First-principles data

Task: estimate the r2SCAN shifted to the HSE06 gap result for Cu3VO4 (I-42m).
Answer: index of refraction at 589 nm for light polarized perpendicular to the c-axis 3.18 and index of refraction along c at a wavelength of 589 nm 3.27

Task: estimate the r2SCAN+rVV10 shifted to the HSE06 gap result for PtSnO4 (platinum tin oxide) (C2/m, No. 12).
Answer: index of refraction for 589 nm light polarized perpendicular to the bc-plane 2.08, index of refraction along c at a wavelength of 589 nm 2.47 and index of refraction for b-polarized light (589 nm) 2.55

Q: What does r2SCAN+rVV10 shifted to the HSE06 gap give for CsCaInS3 (cesium calcium indium sulfide) (Cmcm, No. 63)?
A: The refractive index along the a axis at 589 nm is 2.14, the index of refraction for b-polarized light (589 nm) is 2.11 and the index of refraction along c at a wavelength of 589 nm is 2.19.

Task: estimate the r2SCAN shifted to the HSE06 gap result for C-type InP3O9 (Cc, No. 9).
Answer: index of refraction for b-polarized light (589 nm) 1.59, n at 589 nm along the indicatrix axis 53° from the crystallographic c axis 1.59 and index of refraction at 16° to the a-axis for a wavelength of 589 nm 1.60

Q: What does r2SCAN shifted to the HSE06 gap give for KBeVSe3 (potassium beryllium vanadium selenide) (Cmcm, No. 63)?
A: The refractive index along the a axis at 589 nm is 1.84, the index of refraction for b-polarized light (589 nm) is 2.45 and the index of refraction along c at a wavelength of 589 nm is 2.57.

Q: What does r2SCAN shifted to the HSE06 gap give for Na2LiRuF6 (P21/c)?
A: The index of refraction at 3° to the a-axis for a wavelength of 589 nm is 1.53, the index of refraction for b-polarized light (589 nm) is 1.54 and the n(589 nm) nearly ⊥ ab is 1.55.

Task: estimate the r2SCAN+U shifted to the HSE06 gap result for SrBiCoRuO6 (Pc).
Answer: index of refraction for b-polarized light (589 nm) 2.99, n at 589 nm along the indicatrix axis 57° from the crystallographic c axis 3.03 and index of refraction at 21° to the a-axis for a wavelength of 589 nm 3.17

Q: What does r2SCAN shifted to the HSE06 gap give for LiLa4AuO8 (lithium lanthanum gold oxide) (Cmmm, No. 65)?
A: The refractive index along the a axis at 589 nm is 2.18, the index of refraction for b-polarized light (589 nm) is 2.02 and the index of refraction along c at a wavelength of 589 nm is 2.18.

Q: What does r2SCAN shifted to the HSE06 gap give for Ag4B9Se9 (P-1, No. 2)?
A: The index of refraction at 47° to the a-axis for a wavelength of 589 nm is 2.51, the index of refraction at 43° to the a-axis for a wavelength of 589 nm is 2.65 and the n at 589 nm along the indicatrix axis 27° from the crystallographic c axis is 2.75.

Task: estimate the r2SCAN+U shifted to the HSE06 gap result for SrNiRuO6 (strontium nickel ruthenium oxide) (C2, No. 5).
Answer: n at 589 nm along the indicatrix axis 30° from the crystallographic c axis 2.29, index of refraction at 29° to the a-axis for a wavelength of 589 nm 2.42 and index of refraction for b-polarized light (589 nm) 2.66

Task: estimate the r2SCAN shifted to the HSE06 gap+SOC result for CsKCa2Bi2 (P4mm).
Answer: index of refraction at 589 nm for light polarized perpendicular to the c-axis 3.40 and index of refraction along c at a wavelength of 589 nm 3.37

Q: What does r2SCAN shifted to the HSE06 gap give for α-NbO(PO4)?
A: The index of refraction at 589 nm for light polarized perpendicular to the c-axis is 1.93 and the index of refraction along c at a wavelength of 589 nm is 2.03.

Q: What does r2SCAN+rVV10 shifted to the HSE06 gap give for TlPbI2Br (Cmcm, No. 63)?
A: The refractive index along the a axis at 589 nm is 2.71, the index of refraction for b-polarized light (589 nm) is 2.63 and the index of refraction along c at a wavelength of 589 nm is 2.48.

Task: estimate the r2SCAN shifted to the HSE06 gap result for V9O21(PO4) (I-4, No. 82).
Answer: index of refraction at 589 nm for light polarized perpendicular to the c-axis 2.82 and index of refraction along c at a wavelength of 589 nm 3.06

Task: estimate the r2SCAN shifted to the HSE06 gap result for ZnTeF6 (R-3, No. 148).
Answer: index of refraction at 589 nm for light polarized perpendicular to the c-axis 1.73 and index of refraction along c at a wavelength of 589 nm 1.74

Q: What does r2SCAN shifted to the HSE06 gap give for Ba2SrO3 (barium strontium oxide) (Immm, No. 71)?
A: The refractive index along the a axis at 589 nm is 1.94, the index of refraction for b-polarized light (589 nm) is 1.95 and the index of refraction along c at a wavelength of 589 nm is 1.94.

Task: estimate the r2SCAN+rVV10 shifted to the HSE06 gap result for KMgInCl4 (P21/m).
Answer: index of refraction for b-polarized light (589 nm) 1.80, n (λ = 589 nm, E nearly ⊥ bc) 1.80 and n at 589 nm along the indicatrix axis 8° from the crystallographic c axis 1.83

Q: What does r2SCAN+U shifted to the HSE06 gap give for NaSrCeF6 (sodium strontium cerium fluoride) (P3, No. 143)?
A: The index of refraction at 589 nm for light polarized perpendicular to the c-axis is 1.49 and the index of refraction along c at a wavelength of 589 nm is 1.50.

As measured, Li3AlF6 (Pna21) has a refractive index of 1.3714.
Q: What does r2SCAN shifted to the HSE06 gap give for α-Li3AlF6?
A: The refractive index along the a axis at 589 nm is 1.37, the index of refraction for b-polarized light (589 nm) is 1.37 and the index of refraction along c at a wavelength of 589 nm is 1.38.

Q: What does r2SCAN+U shifted to the HSE06 gap give for LiCuCoF6 (lithium copper cobalt fluoride) (P42nm, No. 102)?
A: The index of refraction at 589 nm for light polarized perpendicular to the c-axis is 1.93 and the index of refraction along c at a wavelength of 589 nm is 1.73.

Q: What does r2SCAN+U shifted to the HSE06 gap give for Li2VF5·H2O (P-1, No. 2)?
A: The refractive index at 589 nm in a direction 42° from the b axis is 1.43, the index of refraction at 34° to the a-axis for a wavelength of 589 nm is 1.46 and the n at 589 nm along the indicatrix axis 24° from the crystallographic c axis is 1.50.

Q: What does r2SCAN shifted to the HSE06 gap give for Mn2GaCr3S8 (manganese gallium chromium sulfide) (R-3m, No. 166)?
A: The index of refraction at 589 nm for light polarized perpendicular to the c-axis is 3.09 and the index of refraction along c at a wavelength of 589 nm is 3.10.

Task: estimate the r2SCAN+U shifted to the HSE06 gap result for U2Np3O10 (uranium neptunium oxide) (P-1, No. 2).
Answer: n at 589 nm along the indicatrix axis 55° from the crystallographic c axis 2.60, refractive index at 589 nm in a direction 13° from the b axis 2.88 and n at 589 nm along the indicatrix axis 44° from the crystallographic c axis 3.44

Task: estimate the r2SCAN+U+rVV10 shifted to the HSE06 gap result for Mn2Ti2O5Br2 (I4/mmm).
Answer: index of refraction at 589 nm for light polarized perpendicular to the c-axis 2.25 and index of refraction along c at a wavelength of 589 nm 2.17